First-principles data

crystal	case	method	remark	result
the reaction Mo((CH3)3CN)2(N(CH3)2)2* → Mo((CH3)3CN)2(CH3NCH2)(N(CH3)2)* + H* on Mo(110) precovered with 1.7 N(CH3)2 per nm²	1.75 nm² cell	rev-vdW-DF2	this method missed its lab check on clean surfaces' barriers	activation barrier from the adsorbed reactant 0.49 eV; energy of the transition state relative to the gas-phase reactant -3.59 eV; energy of the transition state less that on the clean surface, both relative to the gas 0.67 eV
reaction Rh(acac)* → Rh* + acac* on Rh(111)	acac: acetylacetonate	r²SCAN+rVV10//rev-vdW-DF2	the same calculation in rev-vdW-DF2 missed its lab check; the saddle has no imaginary mode on a rigid slab; the slab's lower magnetic state isn't used	activation barrier from the adsorbed reactant 0.44 eV
elementary step SiH₃OCH(CH₃)₂* + * → SiH₂OCH(CH₃)₂* + H* on C54-TiSi₂(111) with Si termination	-	r²SCAN+rVV10//rev-vdW-DF2	the same calculation in rev-vdW-DF2 missed its lab check	activation barrier from the adsorbed reactant 0.11 eV; energy of the transition state relative to the gas-phase reactant -0.64 eV
the reaction C2H2* → CHC* + H* on Al-terminated θ-CuAl2(001) precovered with 13.7 O per nm²	1.46 nm² cell	optB88-vdW//rev-vdW-DF2	the same calculation in rev-vdW-DF2 missed its lab check on clean surfaces' barriers; the surface itself rearranges; the layer rearranges into a lower form than its reference; an adsorbed state may be short-lived; the layer has a lower arrangement that the search missed; counts from the reactant's rearranged layer; may include a further rebuilding of the surface	activation barrier from the adsorbed reactant 2.05 eV
reaction C6H6* → cyclo[CCHCHCHCHCH]* + H* on Mo/N-terminated β-Mo2N(001)	-	r²SCAN+rVV10//rev-vdW-DF2	the same calculation in rev-vdW-DF2 missed its lab check	activation barrier from the adsorbed reactant 1.28 eV; energy of the transition state relative to the gas-phase reactant -1.58 eV
the reaction SiHOC(CF3)(CHC(CF3)(O))* → hfac* + SiH* on Ru(0001)	hfac: hexafluoroacetylacetonate	RPBE//rev-vdW-DF2	-	activation barrier from the adsorbed reactant 0.35 eV
CH₃NH(ads) → CH₃N(ads) + H(ads) on the Co(0001) surface	-	r²SCAN+rVV10//rev-vdW-DF2	the same calculation in rev-vdW-DF2 missed its lab check	activation barrier from the adsorbed reactant 0.62 eV
the reaction COOH* → CO* + OH* on Si-terminated Mo3Si(110)	-	RPBE//rev-vdW-DF2	the saddle is mainly another motion than the bond's breaking	activation barrier from the adsorbed reactant 0.51 eV
reaction Ir(C2H4)2(Cp)* → Ir(C2H4)(Cp)* + C2H4* on Al/Ir-terminated IrAl(110)	-	RPBE//rev-vdW-DF2	only an estimate, as no saddle converged; the reactant is unbound in this method, so this means little	activation barrier from the adsorbed reactant 2.09 eV
reaction CO* → C* + O* on Ir(111) precovered with 3.9 CH per nm²	lateral cell area: 1.03 nm²	optB88-vdW//rev-vdW-DF2	the same calculation in rev-vdW-DF2 missed its lab check on clean surfaces' barriers	activation barrier from the adsorbed reactant 3.52 eV; reverse activation barrier from the separately adsorbed products 1.74 eV; energy of the transition state relative to the gas-phase reactant 1.55 eV; energy of the transition state less that on the clean surface, both relative to the gas 0.46 eV
*AlH₂Cl → *AlHCl + *H on RuAl(100) (Al-terminated)	-	RPBE//rev-vdW-DF2	-	activation barrier from the adsorbed reactant 0.97 eV; energy of the transition state relative to the gas-phase reactant -0.97 eV
SiH₃CH₃ dissociation into CH₃ and SiH₃ on the Si-terminated (011) surface of MnP-type RhSi (lattice axes b < a < c)	-	RPBE//rev-vdW-DF2	the reactant is unbound in this method, so this means little	activation barrier from the adsorbed reactant 1.95 eV
reaction AlCpI* → Al(Cp)* + I* on Al/Co-terminated CoAl(110)	-	optB88-vdW//rev-vdW-DF2	the same calculation in rev-vdW-DF2 missed its lab check; close to its periodic image, so may depend on the cell's size; an earlier saddle may be higher	activation barrier from the adsorbed reactant 0.36 eV
MoSi₂(110) surface step CHNH(a) → HCN(a) + H(a) (tetragonal phase, Mo/Si-terminated)	-	r²SCAN+rVV10//rev-vdW-DF2	the same calculation in rev-vdW-DF2 missed its lab check	activation barrier from the adsorbed reactant 1.43 eV
the reaction Ti(HCl)NCl3* → TiNCl3* + HCl* on N/Ti-terminated TiN(100)	-	r²SCAN+rVV10//rev-vdW-DF2	the same calculation in rev-vdW-DF2 missed its lab check; freeing the products takes more than this barrier; only an estimate, as no saddle converged; a reactant or product has no intact minimum	activation barrier from the adsorbed reactant 0.25 eV
the reaction CH2C(O)CHCC* → CH2CCHCC* + O* on Sc/Si-terminated ScSi(010) (axes c < a < b)	-	optB88-vdW//rev-vdW-DF2	the same calculation in rev-vdW-DF2 missed its lab check	activation barrier from the adsorbed reactant 1.39 eV